Computed values

r²SCAN run on Sn₂Pd₄Ca₃ (space group C2/m), (0 1 0) face, 9.0 Å slab (remark: doubtful) finished: density of states within about 0.2 eV of the Fermi level = 0.574 states/eV per atom
PBEsol run on Al₂CaBa₂P₄ (space group P1̄), Sc-on-Ca substitution, substitution level 1/4 finished: substitution energy = -0.1 eV
PBEsol run on Ge₇C (space group Pmm2), Al-on-Ge substitution (site 1 of 5), substitution level 1/56 finished: substitution energy = 0.2 eV
r²SCAN+D4 run on Cs₂SbOF₅ (space group I4mm), neutral F vacancy (3-fold site), 36-atom supercell finished: net spin moment of the cell = 1 μB, largest spin moment on one atom = 0.313 μB
PBEsol run on MoVN₂ (space group P6̄m2), (112̄0) face, 4.2 Å slab finished: surface energy = 3.0 J/m²
r²SCAN+SOC run on Zn₅Ir₆Ge (space group Cmmm), (0 1 0) face, 19.1 Å slab finished: work function = 5.0 eV
LDA run on CuPd₇P₂ (space group I4/mmm), (1 0 0) face, 7.8 Å slab finished: density of states within about 0.2 eV of the Fermi level = 0.523 states/eV per atom
r²SCAN-L run on Mg8AuAl2 (space group Immm), neutral H interstitial, 44-atom cell, from the pure elements (remark: doubtful: it includes the strain energy of another functional's geometry) finished: formation energy = 0.0 eV